Calculated properties

Im-3m Ta(100) on I4/mmm OsAl2(001), fit 2 | r2SCAN+rVV10 with HSE06 band edges (remark: this method failed a lab check: a barrier's change between two metals on one substrate) | electron barrier 0.582 eV | hole barrier 0.452 eV
tellurium dioxide (101) contacted by δ-NbN(100) | r2SCAN+rVV10 with HSE06 band edges (remark: this method failed a lab check: a barrier's change between two metals on one substrate) | electron barrier 1.20 eV | hole barrier 2.92 eV